Within WC, an As$_{Si}$ center (next to 1 Pd and 5 Pt) in Ge$_2$PdPt$_3$Si$_2$ (space group No. 6) (with 25% arsenic) is found to have a density of states within about 0.4 eV of the Fermi level of 0.299 states/eV per atom. Within GGA-PBEsol, AgLi$_3$ (space group No. 194) is found to have a density of states within about 0.4 eV of the Fermi level of 0.369 states/eV per atom. A neutral v$_{Hf}$ center in Co$_7$Ge$_6$Hf$_4$ (space group No. 229) (34-atom host supercell) was studied in GGA-PBE, where its density of states within about 0.4 eV of the Fermi level equals 0.492 states/eV per atom. Within DFT-LDA, a Cd$_{Al}$ center in Al$_4$CuRu (space group No. 97) (with 25% cadmium) (remark: doubtful: the cells may differ in a second way, such as a distortion that only some of them made, so their differences needn't come from the stated change) is found to have a density of states within about 0.4 eV of the Fermi level of 0.420 states/eV per atom. A H$_{O}$ center in O$_3$Os (space group No. 221) (1 of 24 replaced) was studied in GGA-PBE (remark: doubtful), where its density of states within about 0.4 eV of the Fermi level equals 0.412 states/eV per atom. Within rev-vdW-DF2, Se$_4$TaW (space group No. 187) is found to have a density of states within about 0.4 eV of the Fermi level of 0.373 states/eV per atom. A neutral P vacancy in In4P3N (space group P-43m) (32-atom cell) was studied in GGA-PBEsol, where its density of states within about 0.4 eV of the Fermi level equals 0.140 states/eV per atom. Within GGA-PBE, a neutral Ag$_{In}$ center in α′-Ag$_3$In (space group No. 221) (32-atom host supercell) (remark: doubtful) is found to have a density of states within about 0.4 eV of the Fermi level of 0.306 states/eV per atom.